Calculated properties

Formula; Space group; System; Theory; Remark; Result
amorphous Ga2O3; -; "Ga atom (neighbours O at 1.86, 1.93, 1.95, 1.96 and 2.00 Å; nearest metal Ga at 2.81 Å; 2.33 Å from the defect) at interstitial H (charge +1; as a hydroxyl; nearest metals Ga at 2.3 Å, Ga at 2.3 Å, Ga at 2.8 Å, Ga at 2.8 Å and Ga at 3.2 Å)"; LAK on r2SCAN geometries; "such values missed their lab check; a learned potential made the glass"; "⁷¹Ga NMR quadrupolar coupling parameter C_Q 9.5 MHz; η (EFG) 0.53"
the aqueous cleavage of the Si-H bond of SiH(SiH3)2-H (a cluster model of silicon) by NH2O⁻; -; 3 further explicit waters, etchant at 1 mol/L, associative path; ωB97M-V/SMD//B3LYP-D4; this method missed its lab check; "ΔE_elec of the reactant complex vs. separated reactants -36.9 kJ mol⁻¹; ΔE_elec of TS1 (Si-O formation) vs. separated reactants -37.3 kJ mol⁻¹; electronic energy ΔE of the addition intermediate referenced to the free reactants -50.8 kJ mol⁻¹; electronic energy of the second transition state (Si–H bond breaking with hydrogen transfer) with respect to the isolated reactants 19.2 kJ mol⁻¹; electronic energy of the post-reactive complex measured from the reactants at infinite separation -85.7 kJ mol⁻¹"
4H-SiC; -; palladium at the silicon position (Pd_Si), on the hexagonal site of Si, net spin 2 μB at charge 0 and 3 μB at charge -1; HISS; this method missed its lab check; "acceptor level (1-/0) above Ev 1.69 eV; acceptor level (1-/0) below Ec 1.99 eV"
otherwise hydrogen-terminated Ge(110) surface; -; reaction NH3(g) → NH2* + H* (dissociative adsorption) at two bonded surface atoms (bare Ge and bare Ge), 1.36 nm² cell; HSE06-D3(BJ)//r2SCAN+rVV10 with a ωB97M-V cluster correction; r2SCAN+rVV10 missed its lab check on barriers; "activation barrier from the adsorbed state 1.75 eV; ETS − E(separated reactants) 0.50 eV; barrier for the reverse reaction 1.75 eV"
amorphous gallium zinc oxide (1:5 Ga:Zn) with one O replaced by F; -; at an O site originally bonded to Ga at 1.80 Å, Zn at 1.89 Å, Zn at 1.98 Å; r2SCAN meta-GGA; "a learned potential made the glass; not checked against measurements; one site in one model"; "ΔE for filling V_O with ½F₂ (q = 0 → +1, EF = E_CBM, negative if favorable) -4.54 eV; ΔE for filling V_O with ½F₂ (q = +2 → +1, EF = E_CBM, negative if favorable) -4.93 eV"
BN; P6₃mc, No. 186; inversion boundary (IDB* model) with (101̄0) boundary plane; r2SCAN meta-GGA; not checked against measurements; planar fault energy 814 mJ/m²
interstitial H in amorphous In-Ga-Zn oxide (In:Ga:Zn = 1:3:2); -; 168-atom sample no. 2; r2SCAN meta-GGA; "a learned potential made the glass; not checked against measurements; the RPA puts such levels lower in energy; the trap may ionise in a larger cell"; energy separation EC − ET for the +1/-1 transition between the lowest-energy sites of the two charge states -0.69 eV
gaseous Co(CO)2(NO)(PH3); -; name: dicarbonyl(nitrosyl)(phosphine)cobalt; binary-encounter-Bethe (BEB) theory on Hartree-Fock orbitals with an ωB97M-V threshold; "not checked against measurements; its ionization threshold is unsure; Hartree-Fock's electronic state may differ from DFT's; spin-contaminated"; "total cross section for ionization by electron impact at 50 eV 11.8 Å²; total cross section for ionization by electron impact at 70 eV 13.4 Å²; total cross section for ionization by electron impact at 100 eV 13.9 Å²; total cross section for ionization by electron impact at 200 eV 12.2 Å²; total cross section for ionization by electron impact at 500 eV 7.84 Å²; total cross section for ionization by electron impact at 1000 eV 4.94 Å²"